Computed values

short-circuited Ir/KNbO$_{3}$/Ir heterostructure (tetragonal P4mm film, all layers (001)-oriented), 16 cation planes thick, ending in NbO2 below and KO above, fcc Ir strained to fit the film, abrupt single-domain model, polarized toward the top interface, reached by spontaneous reversal from the opposite polarity by TASK on r2SCAN+rVV10 geometries (remark: the same calculation in HSE06 missed its lab check; sensitive to the k-mesh; a band edge is near the Fermi level in r2SCAN+rVV10, so carriers may spill into the film) -> electron barrier (interface that the polarization points away from) 0.38 eV, electron barrier (interface that the polarization points toward) 0.09 eV, hole barrier (interface that the polarization points away from) 2.06 eV, hole barrier (interface that the polarization points toward) 2.35 eV
Ta (space group Im-3m), Zn on Ta's site at the ⟨100⟩ edge dislocation, Burgers vector ⟨100⟩, line along ⟨011⟩, glide plane (011), one defect per 9.3 Å of line by PBEsol (remark: the same calculation in r2SCAN missed its lab check) -> binding energy to the dislocation (positive if they attract) 1.43 eV